Calculated properties

* VMnSi2 [F-43m]: DFT (LDA) magnetization M 0.18 Bohr magnetons per atom